First-principles data

Task: estimate the r2SCAN+rVV10 result for monoclinic Gd₂Os [#11].
Answer: magnetic moment 4.85 μB/atom

Q: What does a fit to the RPA's screening (on r2SCAN's bands) give for tetragonal Bi₂OS₂ [#129]?
A: The inverse range of the screening is 1.24 Å⁻¹.

Q: What does LDA give for hexagonal ThRhSn [#189]?
A: The density is 11.70 g/cm³, the energy above competing phases is -105 meV/atom and the states at Fermi level is 0.22 per eV per atom.

Task: estimate the B3LYP result for triclinic Cu₈TiSi₃S₁₂ [#1].
Answer: density 3.72 g/cm³ and energy above competing phases 10 meV/atom

Task: estimate the r2SCANh result for monoclinic ScIn₈Ga₁₆Al₇O₄₈ [#5].
Answer: theoretical band gap 3.71 eV

Task: estimate the r2SCAN result for rhombohedral SrCu₄As₂(101̄1) surface [#166].
Answer: surface energy 0.80 J/m2

Q: What does r2SCAN+rVV10 give for cubic TaW₇ [#229]?
A: The density is 19.04 g/cm³, the energy above competing phases is 1 meV/atom, the cohesive energy is 8.45 eV/atom and the states at Fermi level is 0.36 per eV per atom.

Task: estimate the r2SCAN+rVV10 result for tetragonal In₂BiP [#122].
Answer: density 6.29 g/cm³, cohesive energy 3.01 eV/atom and states at Fermi level 0.00 per eV per atom

Q: What does r2SCAN+rVV10 give for tetragonal Mg₄VO₅ [#87]?
A: The density is 4.03 g/cm³, the energy above competing phases is 25 meV/atom and the cohesive energy is 5.50 eV/atom.

Task: estimate the band alignment in G0W0 (on r2SCAN's bands) result for the (100) surface of LuAlO3 [Pnma] (atoms: as cut).
Answer: ionisation energy by G0W0 9.61 eV and electron affinity by G0W0 0.75 eV

Q: What does derived from HSE06, and from the study of doping limits (r2SCAN, against HSE06's band edges) give for Mg3N2 [Ia-3]?
A: The span between the two doping limits is 3.30 eV.

Task: estimate the r2SCAN result for AgSbTe [Pnma].
Answer: bulk modulus 39 GPa

Task: estimate the r2SCAN result for orthorhombic CdBe₂Se₃ [#43].
Answer: volume 20.5 Å³/atom

Q: What does r2SCAN+rVV10 give for orthorhombic Cu₃GeO₄ [#63]?
A: The volume is 13.4 Å³/atom.

Task: estimate the r2SCAN result for monoclinic Zr₂Ti₂C₃(201) surface [#12].
Answer: surface energy 2.18 J/m2

Task: estimate the r2SCAN result for double perovskite Y₂NiMnO₆.
Answer: volume 10.8 Å³/atom